Computed values

HfRu2IrB in P4/mmm by r2SCAN meta-GGA → reflectance (450 nm) 50 %, reflectance (550 nm) 44 %, reflectance (633 nm) 44 %, reflectance (650 nm) 44 %
AlAgCu₂Sc₄ in R3̄m, No. 166 by r2SCAN meta-GGA → states at the Fermi level per eV per atom of its element (Sc 3d) 0.89, states at the Fermi level per eV per atom of its element (Cu 3d) 0.14, states at the Fermi level per eV per atom of its element (Ag 4d) 0.048, states at the Fermi level per eV per atom of its element (Al 3p) 0.33
In₅PtNa in P4/mmm, No. 123 by r2SCAN meta-GGA → colour CIELAB (L*) 90, colour CIELAB (a*) -3, colour CIELAB (b*) 6, colour CIELAB (C*) 6
C14 Laves phase Tc₂Sc by r2SCAN meta-GGA → shear modulus 33.5 GPa, Young's modulus 95.3 GPa, Poisson ratio 0.42, density 7.95 g/cm³, hydrostatic bulk modulus 201 GPa, universal anisotropy index 0.79
C₁₀H₄N₄S₄ in P2₁/c, No. 14 by r²SCAN+rVV10 → electron density of states mass 4.9 m_e, effective density of conduction states at 300 K 2.7e+20 per cm³, distance to the next conduction band 0.00 eV, hole mass 1.2 m_e, hole density of states mass 2.5 m_e, effective density of valence states at 300 K 9.8e+19 per cm³
ordered Mg₀.₂₅Zn₀.₇₅O in Cm, No. 8 by r2SCAN meta-GGA → shear modulus 44.0 GPa, Young's modulus 120 GPa, Poisson ratio 0.36, density 5.00 g/cm³, hydrostatic bulk modulus 143 GPa, universal anisotropy index 0.03
Ag₂WS₄ (silver tungsten sulfide) in I4̄2m, No. 121 by r²SCAN+SOC → r2SCAN gap with the coupling 1.43 eV
Cr₂MnGeS₆ in R3, No. 146 by HSE06 hybrid DFT → computed band gap 1.28 eV
CuIr₃Rh₄ in C2/m, No. 12 by r2SCAN meta-GGA → resistivity times mean free path along worst axis 11.1 ×10⁻¹⁶ Ω m²
Ir₂TaTiCa in I4̄m2, No. 119 by r2SCAN meta-GGA → interband ε2 (0.5 eV) 55, interband ε2 (0.75 eV) 37, interband ε2 (1 eV) 24, interband ε2 (1.25 eV) 13, interband ε2 (1.5 eV) 13, interband ε2 (2 eV) 12
PuLiBr₃ in P2₁/m, No. 11 by r²SCAN+rVV10 shifted to the HSE06 gap → refractive index at long wavelengths 2.51, electronic permittivity 6.30, birefringence at long wavelengths 1.170, birefringence at 589 nm 1.185, onset of direct absorption at 1 per μm 1.17 eV, computed onset above band gap 0.01 eV
HgRb₆Se₄ in P6₃mc, No. 186 by r²SCAN+rVV10 → mean Bader basin volume (Rb) 29.7 Å³, mean Bader basin volume (Hg) 26.0 Å³, mean Bader basin volume (Se) 45.3 Å³